Computed values

When a P atom occupying an Al lattice site in alpha-Al2O3 (defect charge -1, C3 point symmetry) is calculated with HSE06 at r²SCAN's lattice, the mean distance from P to 3 O neighbours (for the defect's P) is 1.888 Å.